Relaxed structures from a DFT study of Mg on W's site at the 1/2⟨111⟩ 71° mixed dislocation in W (Im-3m)

They can include metastable forms and reference structures, such as a clean host or a free molecule. Learned potentials proposed many of the starting structures, and made any amorphous part.

The defect in the dipole's cell (MgW608), relaxed in PBEsol with the first 414 atoms held:
609
Lattice="37.532 0 -0.4553 1.2473 31.2353 0.4388 0 0 8.1959" pbc="T T T"
W 36.922 8.81 -0.157
W 33.022 10.916 -0.154
W 36.726 13.341 -0.213
W 25.342 1.913 -0.13
W 33.29 2.059 -0.055
W 29.279 4.149 -0.1
W 21.42 4.219 -0.142
W 37.208 4.397 -0.07
W 25.363 6.362 -0.116
W 33.159 6.452 -0.11
W 17.566 6.561 -0.118
W 29.231 8.595 -0.12
W 21.526 8.669 -0.101
W 25.385 10.83 -0.106
W 17.797 11.057 -0.054
W 21.614 13.177 -0.065
W 37.399 0.061 0.01
W 13.908 8.953 -0.039
W 6.756 9.249 0.12
W 10.371 11.446 0.058
W 6.653 13.708 0.131
W 2.994 11.273 0.212
W 22.564 31.059 0.244
W 3.523 6.744 0.343
W 3.838 2.419 0.469
W 7.911 0.322 0.568
W 7.907 4.784 0.565
W 15.943 0.062 0.672
W 20.04 2.066 0.737
W 11.978 2.424 0.666
W 35.546 11.012 0.735
W 27.98 1.911 0.811
W 24.043 4.155 0.781
W 31.907 4.207 0.823
W 16.131 4.413 0.751
W 27.957 6.356 0.797
W 20.171 6.474 0.792
W 35.771 6.537 0.798
W 12.288 6.76 0.789
W 24.091 8.611 0.802
W 31.803 8.641 0.783
W 16.423 8.842 0.838
W 27.934 10.818 0.79
W 20.313 10.959 0.836
W 35.968 2.169 0.872
W 12.826 11.303 0.92
W 16.62 13.393 0.892
W 16.709 17.959 0.935
W 9.076 9.259 1.008
W 9.16 13.718 0.997
W 12.926 15.843 0.955
W 9.161 18.182 1.005
W 5.337 20.39 1.029
W 12.977 20.359 0.983
W 16.852 22.491 0.982
W 9.16 22.655 1.008
W 13.052 24.835 1.013
W 5.264 24.85 1.003
W 17.036 26.93 1.043
W 9.16 27.111 1.008
W 5.193 29.272 0.968
W 13.122 29.267 1.047
W 5.451 11.428 1.072
W 1.678 13.475 1.123
W 5.385 15.907 1.051
W 1.912 8.925 1.174
W 2.36 4.516 1.311
W 6.277 6.861 1.318
W 2.561 0.18 1.399
W 6.558 2.53 1.437
W 10.575 0.283 1.526
W 14.682 2.297 1.61
W 10.719 4.663 1.593
W 22.698 1.971 1.667
W 30.627 1.967 1.747
W 26.66 4.128 1.707
W 18.784 4.309 1.671
W 34.549 4.293 1.742
W 22.768 6.404 1.702
W 30.556 6.389 1.712
W 14.949 6.658 1.708
W 26.66 8.584 1.707
W 18.968 8.748 1.732
W 34.368 8.715 1.682
W 30.483 10.849 1.685
W 22.843 10.88 1.731
W 11.452 9.096 1.848
W 15.3 11.17 1.795
W 19.111 13.28 1.779
W 15.421 15.735 1.838
W 7.911 11.514 1.931
W 11.654 13.638 1.864
W 7.902 15.95 1.929
W 11.69 18.141 1.892
W 15.507 20.279 1.878
W 7.886 20.421 1.924
W 4.017 22.598 1.932
W 11.729 22.629 1.912
W 15.649 24.765 1.923
W 7.863 24.883 1.917
W 3.912 27.032 1.891
W 11.777 27.084 1.933
W 7.839 29.327 1.903
W 4.376 9.074 2.019
W 4.16 13.613 1.998
W 4.102 18.114 1.963
W 15.78 29.173 1.978
W 19.877 31.177 2.043
W 0.517 11.131 2.072
W 0.861 6.637 2.158
W 35.952 31.177 2.249
W 5.245 0.282 2.342
W 1.129 2.289 2.257
W 5.096 4.655 2.27
W 9.261 2.533 2.429
W 13.256 0.18 2.469
W 17.369 2.176 2.541
W 9.531 6.867 2.54
W 36.726 13.341 2.519
W 25.342 1.913 2.602
W 29.279 4.149 2.632
W 21.42 4.219 2.59
W 13.451 4.529 2.555
W 25.363 6.362 2.616
W 33.159 6.452 2.622
W 17.566 6.561 2.614
W 29.231 8.595 2.612
W 21.526 8.669 2.631
W 36.922 8.81 2.575
W 25.385 10.83 2.626
W 33.022 10.916 2.578
W 37.399 0.061 2.742
W 33.29 2.059 2.677
W 37.208 4.397 2.662
W 13.908 8.953 2.693
W 17.797 11.057 2.678
W 21.614 13.177 2.667
W 14.137 13.515 2.74
W 17.91 15.619 2.723
W 10.371 11.446 2.79
W 10.42 15.925 2.807
W 14.206 18.062 2.78
W 6.628 18.173 2.849
W 18.023 20.182 2.768
W 10.435 20.409 2.82
W 6.588 22.644 2.835
W 14.294 22.57 2.815
W 18.254 24.677 2.832
W 2.66 24.786 2.824
W 10.456 24.877 2.831
W 6.541 27.09 2.815
W 2.529 29.18 2.769
W 10.478 29.326 2.844
W 6.756 9.249 2.852
W 2.994 11.273 2.944
W 6.653 13.708 2.863
W 2.88 15.809 2.904
W 2.798 20.323 2.869
W 14.401 27.02 2.856
W 18.451 29.062 2.905
W 22.564 31.059 2.976
W 3.523 6.744 3.075
W 3.838 2.419 3.201
W 7.911 0.322 3.3
W 7.907 4.784 3.297
W 15.943 0.062 3.404
W 11.978 2.424 3.398
W 27.98 1.911 3.543
W 20.04 2.066 3.469
W 24.043 4.155 3.513
W 16.131 4.413 3.483
W 27.957 6.356 3.529
W 20.171 6.474 3.524
W 35.771 6.537 3.53
W 12.288 6.76 3.521
W 24.091 8.611 3.534
W 31.803 8.641 3.515
W 27.934 10.818 3.522
W 35.546 11.012 3.467
W 35.968 2.169 3.604
W 31.907 4.207 3.555
W 16.423 8.842 3.57
W 20.313 10.959 3.568
W 16.62 13.393 3.624
W 9.076 9.259 3.741
W 12.826 11.303 3.652
W 9.16 13.718 3.729
W 12.926 15.843 3.687
W 16.709 17.959 3.667
W 9.161 18.182 3.737
W 12.977 20.359 3.715
W 16.852 22.491 3.714
W 9.16 22.655 3.74
W 13.052 24.835 3.745
W 5.264 24.85 3.735
W 9.16 27.111 3.74
W 5.193 29.272 3.7
W 5.451 11.428 3.804
W 5.385 15.907 3.783
W 5.337 20.39 3.761
W 17.036 26.93 3.775
W 13.122 29.267 3.779
W 1.912 8.925 3.906
W 1.678 13.475 3.855
W 2.36 4.516 4.043
W 6.277 6.861 4.05
W 2.561 0.18 4.131
W 6.558 2.53 4.169
W 10.576 0.283 4.258
W 14.682 2.297 4.342
W 10.719 4.663 4.325
W 22.698 1.971 4.399
W 26.66 4.128 4.439
W 18.784 4.309 4.403
W 22.768 6.404 4.434
W 30.556 6.389 4.444
W 14.949 6.658 4.44
W 26.66 8.584 4.439
W 34.368 8.715 4.414
W 30.483 10.849 4.417
W 30.627 1.967 4.479
W 34.549 4.293 4.474
W 18.968 8.748 4.464
W 22.843 10.88 4.463
W 15.3 11.17 4.526
W 19.111 13.28 4.511
W 11.452 9.096 4.58
W 11.655 13.638 4.596
W 15.421 15.735 4.57
W 11.69 18.141 4.624
W 15.507 20.279 4.61
W 11.729 22.629 4.644
W 7.863 24.883 4.649
W 3.912 27.032 4.623
W 7.839 29.327 4.635
W 7.911 11.514 4.663
W 4.16 13.613 4.73
W 7.902 15.95 4.661
W 4.102 18.114 4.695
W 7.886 20.421 4.656
W 4.017 22.598 4.664
W 15.649 24.765 4.655
W 11.777 27.084 4.665
W 15.78 29.173 4.71
W 4.376 9.074 4.751
W 0.517 11.131 4.804
W 19.877 31.177 4.775
W 0.861 6.637 4.89
W 1.129 2.289 4.989
W 5.096 4.655 5.002
W 35.952 31.177 4.981
W 5.245 0.282 5.074
W 13.256 0.18 5.201
W 9.261 2.533 5.161
W 25.342 1.913 5.334
W 17.369 2.176 5.273
W 21.42 4.219 5.322
W 13.451 4.529 5.287
W 25.363 6.362 5.348
W 17.566 6.561 5.346
W 9.53 6.866 5.272
W 29.231 8.595 5.344
W 36.922 8.81 5.307
W 33.022 10.916 5.31
W 36.726 13.341 5.251
W 33.29 2.059 5.409
W 29.279 4.149 5.364
W 37.207 4.397 5.394
W 33.159 6.452 5.354
W 21.526 8.669 5.363
W 13.908 8.953 5.425
W 25.385 10.83 5.358
W 17.797 11.057 5.41
W 21.614 13.177 5.399
W 37.399 0.061 5.474
W 10.371 11.446 5.522
W 14.137 13.515 5.472
W 17.91 15.619 5.455
W 10.42 15.925 5.539
W 14.206 18.062 5.511
W 18.023 20.182 5.5
W 14.294 22.57 5.547
W 6.541 27.09 5.547
W 2.529 29.18 5.501
W 6.756 9.249 5.584
W 6.653 13.708 5.595
W 2.88 15.809 5.636
W 6.628 18.173 5.581
W 2.798 20.323 5.601
W 10.435 20.409 5.552
W 6.588 22.644 5.567
W 18.254 24.677 5.564
W 2.66 24.786 5.556
W 10.456 24.877 5.563
W 14.401 27.02 5.588
W 18.451 29.062 5.637
W 10.478 29.326 5.576
W 2.994 11.273 5.676
W 22.564 31.059 5.708
W 3.523 6.744 5.807
W 3.838 2.419 5.933
W 7.911 0.322 6.032
W 7.907 4.784 6.029
W 15.943 0.062 6.136
W 11.978 2.424 6.13
W 20.04 2.066 6.201
W 24.043 4.155 6.245
W 16.131 4.413 6.215
W 31.803 8.641 6.246
W 35.546 11.012 6.199
W 27.98 1.911 6.275
W 35.968 2.169 6.336
W 31.907 4.207 6.287
W 27.957 6.356 6.261
W 20.171 6.474 6.256
W 35.771 6.537 6.262
W 12.288 6.76 6.253
W 24.091 8.611 6.266
W 16.423 8.842 6.302
W 27.934 10.818 6.254
W 20.313 10.959 6.3
W 12.826 11.303 6.384
W 16.62 13.393 6.356
W 12.926 15.843 6.419
W 16.709 17.959 6.399
W 12.977 20.359 6.447
W 16.852 22.491 6.446
W 5.193 29.272 6.432
W 9.076 9.26 6.472
W 5.451 11.428 6.536
W 9.16 13.718 6.46
W 5.385 15.907 6.515
W 9.161 18.182 6.469
W 5.337 20.39 6.493
W 9.16 22.655 6.472
W 13.052 24.835 6.477
W 5.264 24.85 6.467
W 17.036 26.93 6.507
W 9.16 27.111 6.472
W 13.122 29.267 6.511
W 1.912 8.925 6.638
W 1.678 13.475 6.587
W 2.36 4.516 6.775
W 6.277 6.861 6.782
W 2.561 0.18 6.863
W 6.558 2.53 6.901
W 10.575 0.283 6.99
W 22.698 1.971 7.132
W 14.682 2.297 7.074
W 18.784 4.309 7.135
W 10.719 4.663 7.057
W 34.368 8.715 7.146
W 30.483 10.849 7.149
W 30.627 1.967 7.211
W 26.66 4.128 7.171
W 34.549 4.293 7.206
W 22.768 6.404 7.166
W 30.556 6.389 7.176
W 14.949 6.658 7.172
W 26.66 8.584 7.171
W 18.968 8.748 7.196
W 22.843 10.88 7.195
W 19.111 13.28 7.243
W 11.452 9.096 7.312
W 15.3 11.17 7.259
W 11.654 13.638 7.328
W 15.421 15.735 7.302
W 15.507 20.279 7.342
W 7.911 11.514 7.395
W 7.902 15.95 7.393
W 4.102 18.114 7.427
W 11.69 18.141 7.356
W 7.886 20.421 7.388
W 4.017 22.598 7.396
W 11.729 22.629 7.376
W 15.649 24.765 7.387
W 7.863 24.883 7.381
W 3.912 27.032 7.355
W 11.777 27.084 7.397
W 15.78 29.173 7.442
W 7.839 29.327 7.367
W 4.376 9.074 7.483
W 0.517 11.131 7.536
W 4.16 13.613 7.462
W 19.877 31.177 7.507
W 0.861 6.637 7.622
W 1.129 2.289 7.721
W 5.096 4.655 7.734
W 35.952 31.177 7.713
W 5.245 0.282 7.806
W 13.256 0.18 7.933
W 9.261 2.532 7.893
W 17.369 2.176 8.005
W 13.451 4.529 8.019
W 9.531 6.866 8.004
W 14.137 13.515 8.204
W 17.91 15.619 8.187
W 14.206 18.062 8.244
W 18.023 20.182 8.232
W 2.529 29.18 8.234
W 10.42 15.925 8.271
W 6.628 18.173 8.313
W 2.798 20.323 8.333
W 10.435 20.409 8.284
W 6.588 22.644 8.299
W 14.294 22.57 8.279
W 18.254 24.677 8.296
W 2.66 24.786 8.288
W 10.456 24.877 8.295
W 14.401 27.02 8.32
W 6.541 27.09 8.279
W 10.478 29.326 8.308
W 2.88 15.809 8.368
W 18.451 29.062 8.369
W 29.192 13.066 -0.135
W 26.275 24.378 0.178
W 22.369 26.71 0.16
W 26.559 28.706 0.283
W 30.716 26.574 0.444
W 30.574 30.957 0.371
W 34.689 28.948 0.456
W 35.3 20.109 0.643
W 34.952 24.6 0.555
W 35.433 15.554 0.689
W 31.661 17.623 0.723
W 31.456 22.161 0.71
W 24.13 13.098 0.822
W 31.718 13.125 0.75
W 27.918 15.289 0.785
W 24.17 17.606 0.848
W 27.904 19.713 0.785
W 20.4 15.504 0.876
W 20.522 20.07 0.919
W 24.377 22.147 0.872
W 1.451 22.523 1.032
W 20.873 24.58 1.005
W 1.27 26.945 0.972
W 1.59 18.018 1.079
W 25.097 26.579 1.123
W 21.138 28.942 1.104
W 25.245 30.957 1.188
W 29.261 28.707 1.275
W 33.259 31.059 1.314
W 29.521 24.343 1.384
W 33.452 26.719 1.401
W 37.383 29.069 1.386
W 37.806 20.227 1.524
W 33.897 22.312 1.536
W 37.579 24.701 1.461
W 34.229 13.222 1.635
W 37.921 15.685 1.569
W 34.141 17.763 1.593
W 30.361 19.827 1.627
W 26.658 13.057 1.709
W 30.436 15.331 1.665
W 26.664 17.524 1.716
W 26.772 21.982 1.681
W 22.894 15.397 1.758
W 19.201 17.846 1.821
W 22.999 19.938 1.794
W 19.399 22.397 1.875
W 23.534 24.479 1.926
W 19.689 26.826 1.962
W 23.843 28.815 2.05
W 27.911 26.456 2.143
W 27.908 30.916 2.144
W 31.981 28.82 2.243
W 36.141 26.84 2.329
W 36.431 22.428 2.418
W 32.292 24.496 2.372
W 32.94 15.429 2.542
W 36.625 17.898 2.473
W 32.826 19.959 2.505
W 29.191 13.067 2.597
W 25.4 15.314 2.64
W 29.169 17.527 2.586
W 29.072 21.989 2.624
W 21.687 17.725 2.706
W 25.451 19.796 2.656
W 21.914 22.285 2.753
W 26.302 24.374 2.907
W 22.37 26.709 2.892
W 26.56 28.706 3.016
W 30.574 30.957 3.103
W 30.719 26.581 3.168
W 34.689 28.948 3.187
W 34.954 24.599 3.285
W 35.433 15.554 3.42
W 31.657 17.631 3.45
W 35.302 20.11 3.372
W 31.447 22.161 3.435
W 31.717 13.124 3.483
W 27.917 15.289 3.515
W 27.91 19.724 3.515
W 24.13 13.099 3.554
W 20.4 15.505 3.608
W 24.17 17.602 3.58
W 24.38 22.144 3.593
W 20.521 20.069 3.65
W 20.873 24.582 3.737
W 1.269 26.945 3.704
W 1.59 18.018 3.811
W 1.449 22.523 3.764
W 21.138 28.942 3.836
W 25.106 26.572 3.854
W 25.245 30.957 3.92
W 29.262 28.71 4.007
W 33.258 31.058 4.048
W 29.537 24.398 4.105
W 33.454 26.721 4.136
W 37.382 29.069 4.119
W 37.579 24.702 4.194
W 37.92 15.685 4.301
W 34.139 17.761 4.326
W 37.806 20.225 4.257
W 33.9 22.311 4.274
W 26.659 13.056 4.442
W 34.229 13.221 4.368
W 30.437 15.332 4.398
W 30.371 19.807 4.375
W 26.747 21.971 4.429
W 22.894 15.396 4.491
W 26.664 17.527 4.451
W 22.998 19.94 4.528
W 19.202 17.846 4.554
W 19.4 22.395 4.609
W 23.538 24.475 4.657
W 19.69 26.826 4.695
W 23.843 28.815 4.78
W 27.914 26.465 4.877
W 27.909 30.917 4.877
W 31.979 28.818 4.975
W 36.428 22.428 5.148
W 32.297 24.492 5.1
W 36.14 26.839 5.061
W 36.625 17.897 5.204
W 32.828 19.964 5.232
W 29.192 13.067 5.329
W 32.941 15.429 5.273
W 29.162 17.53 5.314
W 29.06 22.011 5.327
W 25.401 15.315 5.371
W 21.686 17.725 5.437
W 25.453 19.792 5.387
W 21.914 22.287 5.482
W 26.323 24.376 5.642
W 22.371 26.708 5.623
W 26.559 28.707 5.748
W 30.575 30.958 5.835
W 30.725 26.583 5.91
W 34.689 28.949 5.92
W 34.952 24.6 6.02
W 35.301 20.108 6.106
W 31.718 13.124 6.215
W 27.918 15.289 6.248
W 35.433 15.553 6.153
W 31.658 17.627 6.185
W 31.418 22.153 6.176
W 24.13 13.099 6.287
W 20.4 15.505 6.34
W 24.168 17.603 6.313
W 27.924 19.747 6.26
W 24.381 22.145 6.333
W 20.521 20.07 6.383
W 1.269 26.945 6.437
W 1.591 18.018 6.543
W 1.45 22.523 6.497
W 20.872 24.581 6.47
W 25.102 26.577 6.583
W 21.138 28.942 6.567
W 29.261 28.707 6.741
W 25.244 30.957 6.653
W 29.521 24.386 6.816
W 33.258 31.058 6.779
W 37.579 24.701 6.925
W 33.453 26.717 6.869
W 37.383 29.069 6.85
W 37.92 15.685 7.033
W 37.805 20.227 6.988
W 33.904 22.312 6.999
W 34.23 13.22 7.1
W 30.436 15.332 7.127
W 34.14 17.764 7.057
W 30.378 19.798 7.101
W 26.659 13.058 7.174
W 22.895 15.397 7.223
W 26.661 17.523 7.178
W 26.732 21.992 7.153
W 19.202 17.846 7.285
W 22.999 19.939 7.259
W 19.398 22.396 7.341
W 23.533 24.479 7.387
W 19.69 26.825 7.427
W 23.842 28.815 7.513
W 27.908 26.455 7.613
W 27.909 30.917 7.609
W 31.98 28.818 7.708
W 32.283 24.486 7.834
W 36.14 26.84 7.793
W 36.626 17.898 7.937
W 36.425 22.428 7.882
W 32.939 15.43 8.005
W 29.167 17.526 8.047
W 32.826 19.963 7.968
W 25.402 15.317 8.105
W 25.454 19.801 8.115
Mg 29.062 22.005 8.085
W 21.686 17.725 8.17
W 21.92 22.287 8.216
